gaseous Mn(OH), name: hydroxomanganese | binary-encounter-Bethe (BEB) theory on G0W0 levels//ωB97X-D3(BJ) (remark: not checked against measurements) | total EI cross section (50 eV) 5.90 Å² | total EI cross section (70 eV) 6.26 Å² | total EI cross section (100 eV) 6.26 Å² | total EI cross section (200 eV) 5.35 Å² | total EI cross section (500 eV) 3.42 Å² | total EI cross section (1000 eV) 2.16 Å²
a-Ir₇₂Ta₁₈N₁₀, melted and then quenched | r2SCAN on PBEsol geometries (remark: a learned potential made the glass) | DOS(EF) 0.72 states/(eV atom)
Ba-substituted polar orthorhombic Hf₀.₅Zr₀.₅O₂ with Ba on 3.12% of cation sites and 1.56% of the O sites vacant to compensate it, Zr₁₆Hf₁₅BaO₆₃ SQS (one configuration), (111) film strained biaxially by 0%, collective polarization reversal with role reversal of polar and spacer layers | DFT (PBEsol) (remark: the same calculation in r2SCAN+rVV10 missed its lab check; real films switch at far lower fields) | Ec (intrinsic, max. path slope, forward) 11.3 MV/cm | theoretical intrinsic coercivity from the steepest slope of the polarization-reversal path, backward 10.1 MV/cm
aqueous-phase oxidation of Si(GeH₃)(SiH₃)(OH)-GeH₃ (a model cluster for SiGe) with H₂O₂ at the Si-Ge bond, microsolvated by 3 additional H2O, c(etchant) = 1 mol/L, oxidation in multiple steps | LC-ωPBE-D3(BJ)/SMD//B3LYP-D4 (remark: this method missed its lab check; the change with temperature is unreliable; ωB97M-V's barriers for Ge and SiGe are far above those from measured etch rates) | log10 k (Eyring, per bond, k in s⁻¹, 80 °C, 1 M etchant) -5.0
monoclinic ZrO2 (P21/c), Al on Zr's site next to a vacancy of O, charge 0, spin 1/2, on the O site with 3 Zr at a mean 2.09 Å, about C1 symmetry, nucleus: Zr with 7 O at 2.07 to 2.29 Å, 3.4 Å from the atom with the most spin | r2SCAN on HSE06 geometries (remark: hardly checked against measurements for such a metal; much of the isotropic part may be the PAW potential's error; the isotropic part is numerically unsure by about 3 MHz; the orbital term is left out, and may be large; the isotropic part lacks core polarization; in a test radical the isotropic part was over 25% off the all-electron value) | ⁹¹Zr Fermi contact term A_iso -9.02 MHz
TiAl (P4/mmm), L10 structure, in shear on (111) along [11-2], other stresses relaxed | DFT (PBEsol) (remark: past the first instability in r2SCAN) | true stress in shear at 14% strain 4.75 GPa | true stress in shear at 17.5% strain 5.40 GPa | true stress in shear at 21% strain 5.71 GPa | true stress in shear at 24.5% strain 5.52 GPa
hydroxylated (010) surface of β-Ga₂O₃ with OH densities of 5.8 nm⁻² (terminal) and 5.8 nm⁻² (bridging), reacted HF (split into F (on Ga) and H2O (with OH from the slab, with no bond to the surface)), θ = 0.73 nm⁻² | r2SCAN on r2SCAN+rVV10 geometries (remark: other products may be lower) | vacuum level with the adsorbate relative to that of the adsorbate-free surface -0.05 eV
intermediate local minimum on the potential energy surface of the gas-phase protolysis W(NH₂)₃Cl₂ + NH₃ → W(NH₂)₄Cl + HCl, doublet, whose only reacting bonds are the old H-N and the new W-N, off the path | ωB97M-V//ωB97X-D3(BJ) (remark: not checked against measurements; strong spin-orbit coupling is left out) | enthalpy change from the free reactants at 298 K 3.6 kJ mol⁻¹
fluorinated monoclinic HfO2(-111), with 18.3 F per nm², C atom (bonded to 3 H and N; one of 6 alike) of intact adsorbed SiH(NMe2)3, coverage 0.76 per nm² | HSE06 ΔSCF on r2SCAN+rVV10 geometries (remark: not checked against measurements; the surface is metastable, as it has a lower form; a bond of the surface opens) | chemical shift ΔEb of the C 1s core level relative to C with 3 H and one N as bonded neighbours in an isolated HSi(NMe2)3 molecule 2.03 eV
amorphous ternary oxide containing indium and gallium in a mole ratio of 1 to 2, O atom (bonded to 1 In and 2 Ga; 3.51 Å from the defect) at interstitial H (charge -1; as a hydroxyl; nearest metals Ga at 2.4 Å, Ga at 2.5 Å, Ga at 2.7 Å, Ga at 2.8 Å and In at 3.2 Å) | HSE06 on r2SCAN geometries (remark: such values missed their lab check; a learned potential made the glass; it may ionize in a larger cell; metals trap two of the electrons, and in HSE06 such forms are almost never as stable as charge +1) | ¹⁷O C_Q 6.01 MHz
Si–Ge bond cleavage in Si(OH)₂F-GeH₃ (a cluster model of SiGe) by OH⁻ in aqueous solution, 3 added explicit waters, c(etchant) = 1 mol/L, along the associative path | r2SCAN-D4/SMD//B3LYP-D4 (remark: this method missed its lab check; the change with temperature is unreliable; ωB97M-V's barriers for Ge and SiGe are far above those from measured etch rates) | log10 k (Eyring, per bond, k in s⁻¹, 80 °C, 1 M etchant) 5.4
the aqueous cleavage of the Si-O bond of Si(OH)3-OSn(OH)3 (a cluster model of a silicate of Sn) by HF, 3 further explicit waters, etchant at 1 mol/L, associative path | PBE0-D3(BJ)/SMD//B3LYP-D4 (remark: this method missed its lab check; the change with temperature is unreliable; the metal has fewer neighbors than in many solids, so may react far more easily than its film; the metal may hold too few waters; forms with a further bridge, which can be much lower, were left out) | log10 k (Eyring, per bond, k in s⁻¹, 80 °C, 1 M etchant) 5.7
wurtzite AlN (#186), defect pair of an interstitial H atom and a Ca-for-Al substitution, charge +1, C1 symmetry, local vibrational mode: the highest of 3, mainly a stretch of N-H | DFT (r2SCAN) | v = 0 → 1 transition wavenumber in this mode's one-dimensional anharmonic potential 3181 cm-1 | anharmonic first-overtone frequency 6199 cm-1 | anharmonic fundamental wavenumber with deuterium substituted for hydrogen 2352 cm-1 | ν(H)/ν(D) (anharmonic) 1.353 | percentage change in wavenumber from harmonic to anharmonic -4.7 %
the reaction AlH3(N(CH3)3)* → AlH2(N(CH3)3)* + H* on Al-terminated θ-CuAl2(001) precovered with 1.1 iPr-amd per nm², 1.83 nm² cell, iPr-amd: N,N'-diisopropylacetamidinate | harmonic transition-state theory on RPBE//rev-vdW-DF2 (remark: the saddle is mainly another motion than the bond's breaking; may be too fast, as any rise to the separated fragments isn't counted) | lg(k_fwd/s⁻¹) at 200 °C 7.4 | lg(k_fwd/s⁻¹) at 300 °C 8.5 | lg(k_fwd/s⁻¹) at 400 °C 9.3 | base-10 logarithm of the reaction probability per incident gas molecule at 300 °C, if not blocked by the layer -6.1
Ni(iPr-amd)2 adsorbed on Al/Ni-terminated NiAl(110) precovered with 12.2 Al per nm², 1.64 nm² cell, iPr-amd: N,N'-diisopropylacetamidinate | rev-vdW-DF2 (remark: the surface itself rearranges) | minimum adsorbate–surface Ni–Al distance 2.35 angstrom
amorphous ternary oxide containing indium and gallium in a mole ratio of 1 to 1, Ga atom (bonded to 4 O; to 5 O without the defect; 2.22 Å from the defect) at an O vacancy with one H 3.4 Å away (charge -1; as H on metal; the missing O was bonded to 3 In and 1 Ga; the metals nearest to the vacant site are In at 1.5 Å, In at 2.0 Å, Ga at 2.2 Å, In at 3.3 Å and Ga at 3.6 Å) | DFT (r2SCAN) (remark: not checked against measurements; a learned potential made the glass; metals trap two of the electrons, and in HSE06 such forms are almost never as stable as charge +1; without the cell's charged background, about 0.2 eV higher per unit of positive charge; with the core hole its sign may differ) | Ga 1s binding energy shift in the initial-state approximation, relative to the Ga mean in the pristine film 0.07 eV | initial-state Ga 1s core-level binding energy shift relative to the same atom in the defect-free structure 0.02 eV
gaseous RuF2(OH), name: difluoro(hydroxo)ruthenium | binary-encounter-Bethe (BEB) theory on Hartree-Fock orbitals with an ωB97M-V threshold (remark: not checked against measurements) | Maxwellian electron-impact ionization rate coefficient at Te = 2 eV 4.9e-17 m³/s | Maxwellian electron-impact ionization rate coefficient at Te = 3 eV 5.7e-16 m³/s | Maxwellian electron-impact ionization rate coefficient at Te = 5 eV 5.2e-15 m³/s
chlorine adatom on molybdenum (211) | transition-state theory on RPBE with r2SCAN+rVV10's prefactor (remark: the same calculation in r2SCAN+rVV10 missed its lab check on barriers) | surface-diffusion hop rate per path, second-lowest-barrier direction, 25 °C 1.4 s⁻¹ | surface-diffusion hop rate per path, second-lowest-barrier direction, 100 °C 470 s⁻¹ | surface-diffusion hop rate per path, second-lowest-barrier direction, 250 °C 370000 s⁻¹ | surface-diffusion hop rate per path, second-lowest-barrier direction, 400 °C 1.5e+07 s⁻¹
CaF₂(111), reaction Ca* + 2 F* + SiI4(g) → Ca vacancy + CaFI(g) + SiFI3(g) at a top Ca atom (originally bonded to 7 F), surface unit cell of 1.52 nm² | ωB97M-V//r2SCAN+rVV10 (remark: r2SCAN+rVV10 missed its lab check on which materials etch) | overall reaction energy, normalized per atom removed 5.65 eV
(202̄1)-oriented hexagonal Co surface (#194), unreconstructed stepped surface, (101̄0) terraces with closely spaced top two planes, edge termination second lowest in PBEsol energy, with 6-fold coordinated Co as its least coordinated atom | RPBE on rescaled PBEsol geometries (remark: not checked against measurements) | E_vac − EF 4.15 eV [experiment: Co (phase not stated): work function 5 eV (clean surface in vacuum)]
bare Ni(111) surface, ordered monolayer of the amine C6H7N (R-NH2 → RNH2*, R = phenyl) | BEEF-vdW on rev-vdW-DF2 geometries (remark: this kind of calculation missed its lab check) | molecular areal density of lowest energy per molecule (candidates 3.21, 3.85 and 4.81) 3.21 molecules/nm²
a-Hf₂Si₂O₅N₂, reaction Si-O + HCl → Si-Cl + H-O of one molecule with one Si-O bond, initial state with the molecule beside one typical 1.67 Å bond, which joins the target Si (neighbors: 2 O, 2 N) to the leaving O (neighbors: 2 Si, bond angle 129°) | r2SCAN+rVV10 (remark: a learned potential made the glass; other bonds change too) | distance between the attacked Si and the leaving O 1.73 angstrom | Si–Cl_mol distance at the attacked Si 3.02 angstrom | distance between the attacking molecule's chlorine and the transferring hydrogen 1.30 angstrom | leaving O–transferred H separation 1.87 angstrom
cubic RuSi (#221), Ti-for-Si substitution, rich limits from the elemental reference phases or the onset of spontaneous vacancy formation, neglecting secondary compound phases | optB86b-vdW on r2SCAN geometries (remark: not checked against measurements) | Ti impurity formation energy in the Ru-rich limit, referenced to bulk Ti -1.48 eV | Ti impurity formation energy in the Si-rich limit, referenced to bulk Ti -0.88 eV
the reaction Sc(N(CH3)2)3* → Sc(CH3NCH2)(N(CH3)2)2* + H* on Al/Sc-terminated Al3Sc(111) precovered with 10.3 Sc per nm², 2.03 nm² cell | r2SCAN+rVV10//rev-vdW-DF2 (remark: the same calculation in rev-vdW-DF2 missed its lab check on clean surfaces' barriers; may include the slab's own magnetism; the program warned about an electronic state) | forward activation barrier from the adsorbed reactant 0.55 eV | apparent activation energy relative to the gas-phase reactant -4.43 eV | transition-state destabilization relative to the clean surface, both energies referenced to the gas (positive = less stable) -2.28 eV